DFT results

Task: estimate the MACE-MPA-0 (machine-learned potential) result for the scandium indium gallium nitride Sc2InGa3N6 (Cm, monoclinic).
Answer: lowest ω_opt(Γ) (< 0 if imaginary) -111.2 1/cm

Task: estimate the MACE-MPA-0 (machine-learned potential) result for ordered Ga0.5Al0.5As (P-3m1, trigonal).
Answer: lowest ω_opt(Γ) (< 0 if imaginary) 95.01 1/cm

Task: estimate the r²SCAN result for the copper indium gallium oxide Cu2InGaO4 (P-3m1, trigonal).
Answer: lowest ω_opt(Γ) (< 0 if imaginary) 44.10 1/cm

Task: estimate the GGA-PBE result for BeZnSe2 (P3m1) (+3% shear strain between [0001] and [11-20]).
Answer: lowest ω_opt(Γ) (< 0 if imaginary) 72.11 1/cm